Calculated properties

O-precovered Ru(0001) (9.8 O per nm²) with adsorbed N2O, supercell area of 1.02 nm²; r2SCAN+rVV10//rev-vdW-DF2 (remark: the same calculation in rev-vdW-DF2 missed its lab check on clean surfaces); adsorption energy (negative if bound) -0.89 eV
GaMe3 adsorbed on β-Si3N4(10-10) with 4.5 NH2 and 4.5 NH per nm², associative (non-dissociative) adsorption at 0.76 nm⁻²; r2SCAN+rVV10 (remark: not checked against measurements); adsorption energy (negative if bound) -1.21 eV
atomic N adsorbed on AlN(0001), with three F for every four top Al atoms, coverage 1.00 per nm²; HSE06-D3//r2SCAN+rVV10 (remark: not checked against measurements; the slab has an unscreened polarization field; a bond of the surface opens); adsorption energy (negative if bound) -2.46 eV; adsorption energy (against half a free N2 molecule) 2.44 eV
SiHCl3 adsorbed on bare bixbyite In2O3(111), coverage 0.56 per nm², intact; ωB97M-V//r2SCAN+rVV10 (remark: not checked against measurements; at best metastable, as a reacted form is lower in r2SCAN+rVV10); adsorption energy (negative if bound) -1.45 eV
SiMe3Cl adsorbed on hydroxylated α-Al2O3(1-102), with 4.1 terminal OH and 4.1 bridging OH per nm², associative (non-dissociative) adsorption at 0.82 nm⁻²; HSE06-D3//r2SCAN+rVV10 (remark: not checked against measurements; at best metastable, as a reacted form is lower in r2SCAN+rVV10); adsorption energy (negative if bound) -0.65 eV
BCl3 on a 2×2 GaAs(100) surface terminated in As dimers, one H per dimer, associative (non-dissociative) adsorption at 0.78 nm⁻²; RPBE-D3//r2SCAN+rVV10 (remark: not checked against measurements); adsorption energy (negative if bound) -0.65 eV
AlCl on Al/Co-terminated CoAl(110) with 5.5 preadsorbed P atoms/nm², supercell area of 0.91 nm²; rev-vdW-DF2 (remark: this method missed its lab check on clean surfaces); adsorption energy (negative if bound) -2.84 eV; change in adsorption energy from the clean surface (positive if weaker) 0.16 eV
SiMe2(NMe2)2 adsorbed on bare MgO(100), coverage 0.71 per nm², intact; r2SCAN+rVV10 (remark: not checked against measurements); adsorption energy (negative if bound) -0.97 eV